Calculated properties

crystal & symmetry & system & method & remark & result \\
\hline
Mo(110) (clean) & - & band of the W-F stretch of F bonded to Mo and W (2 modes per cell) at the reacting site after the step WF6 → WF5* + F*, slab model with a cell area of 1.1 nm² & rev-vdW-DF2 & the product may have lower forms & average length of the stretching bonds 1.993 angstrom \\
gas-phase formation of Ti(OH)3F and HF from Ti(OH)2F2 and H2O by protonolysis & - & - & ωB97X-D3(BJ) & - & activation entropy at 298 K and 1 bar relative to the separated reactants on the singlet surface -171.7 J/(mol K); zero-point energy of the singlet transition state relative to the separated reactants 2.8 kJ/mol \\
Br loss from TaBr5* to give TaBr4* and Br* on the Si-terminated (10-12) facet of TaSi2 already carrying 7.9 Cl adatoms per nm² & - & periodic surface cell of 1.53 square nanometres & harmonic transition-state theory on r²SCAN+rVV10//rev-vdW-DF2 & the same calculation in rev-vdW-DF2 missed its lab check on clean surfaces' barriers; the surface itself rearranges; counts from the reactant's rearranged layer; the top may be too high, as its layer is in a higher form than the reactant's; may include a further rebuilding of the surface; may be too fast, as any rise to the separated fragments isn't counted & log10 of the reactive uptake coefficient at 300 °C, excluding site blocking by the layer -11.7 \\
amorphous In-Ga-Zn-O (In:Ga:Zn = 4:1:1) & - & In atom (with a share of the trapped electrons; neighbours O at 2.14, 2.15, 2.19 and 2.23 Å; nearest metal In at 2.87 Å; 2.23 Å from the defect) at an O vacancy (charge 0; the missing O was bonded to 3 In and 1 Zn; nearest metals In at 1.9 Å, In at 2.2 Å, Zn at 2.5 Å, In at 2.6 Å and Ga at 3.2 Å) & HSE06 ΔSCF on r²SCAN geometries & not checked against measurements; a learned potential made the glass & EB(In 3d) − ⟨EB(In 3d, defect-free film)⟩ -0.44 eV \\
acetylacetone (enol) adsorbed on GaN(10-10), with one NH2 on each top Ga and one H on each top N & - & molecular adsorption, coverage 1.01 nm⁻² & ωB97M-V//r²SCAN+rVV10 & not checked against measurements; at best metastable, as a reacted form is lower in r2SCAN+rVV10 & adsorption energy, defined as E(adsorbate/surface) − E(surface) − E(free adsorbate) -0.62 eV \\
interstitial H near the interface of amorphous Al2O3 on ZnO(11-20) & - & depth 2.3 Å in ZnO from interface 1, O-bonded (1) at charge +1, Zn-bonded (2) at charge -1 & HSE06 & one site in one model; this method missed its lab check & effective correlation energy U (negative for negative-U behavior), charge state 0 -3.73 eV \\
SiH4 adsorbed on Si-terminated Mo3Si(110) precovered with 6.7 I per nm² & - & 1.35 nm² cell & RPBE//rev-vdW-DF2 & the same calculation in rev-vdW-DF2 missed its lab check on clean surfaces; an adsorbed state may be short-lived & energy of adsorption (negative = exothermic) 0.09 eV \\
pristine anatase TiO2(101) & - & surface O atom (bonded to 3 Ti, and to Ti of the adsorbate; 0.5 Å below the adsorbate-free surface's top heavy atom) beside the adsorbed product of the step Ti(OiPr)4 → Ti(OiPr)3* + OiPr*, at a coverage of 0.86/nm² & r²SCAN on r²SCAN+rVV10 geometries & the product may have lower forms & ground-state Bader charge of O -1.26 e; QTAIM charge of O in the presence of the core hole, including the hole's charge -0.81 e \\
bare bixbyite In2O3(111) & - & C atom (bonded to 2 O and C, and to O of the surface) of intact adsorbed acetic acid, coverage 0.56 per nm² & r²SCAN+rVV10 & at best metastable, as a reacted form is lower & distance from C to its nearest bonded O neighbour 1.36 angstrom; longest C-O bond distance 1.40 angstrom; C–C bond length 1.51 angstrom; C–O bond length to the surface 1.49 angstrom; vertical position with respect to the top non-H surface atom prior to adsorption 1.3 angstrom \\
H_O (one H on an O site) in amorphous In-Ga-Zn oxide with In:Ga:Zn = 3:1:1 & - & site-averaged (4 sites) with 2 In + 2 Zn in the surrounding shell & HSE06 & a learned potential made the glass; not checked against measurements; leaves out levels buried in the valence band; some of its traps are shallow in r2SCAN, and may ionise in a larger cell & filled Kohn-Sham defect level relative to the conduction band minimum, charge -1 -0.23 eV \\
wurtzite aluminum nitride & P63mc, hexagonal & Be–H complex (Be_Al–H_i), lowest-energy configuration for each charge state & DD-r²SCAN & not checked against measurements & defect relaxation volume for q = 0 0.1 Å^3; dE_f/dε for biaxial strain in the (001) plane, tension positive, q = 0 103 meV/%; ∂E_form/∂ε for [100] uniaxial loading with free lateral relaxation, tensile strain positive, charge 0 37 meV/% \\
transition state of the gas-phase ligand exchange Ir(hfac)(CO)2 + AlCl3 → IrCl(CO)2 + Al(hfac)Cl2 & - & singlet path, step 1 of 2; hfac: hexafluoroacetylacetonate & ωB97X-D3(BJ) & - & Al–O separation for the bond created by the reaction 1.85 angstrom; Al-O Mayer bond order (bond formed by the reaction) 0.59 \\